Simulation summary

According to r2SCAN shifted to the HSE06 gap, RbCuF3 (P4/mbm) has a refractive index for 589 nm light polarised normal to the c axis of 1.63 and a refractive index along the c axis at 589 nm of 1.67.

At the r²SCAN level, YbRu2Si2 (I4/mmm) shows a magnetization M of 0.00 μB per atom.

According to r2SCAN+rVV10, Tl2HgCl2 (Cmcm) has a nearest-neighbour bond length d(Tl–Cl) of 3.07 angstrom and a Hg–Hg nearest-neighbor distance of 3.16 angstrom.

At the r²SCAN level, Sr2Cu2O5 (Pbam) shows an average Bader volume of Sr of 15.4 Å^3, an average Bader volume of Cu of 9.2 Å^3 and an average Bader volume of O of 12.2 Å^3.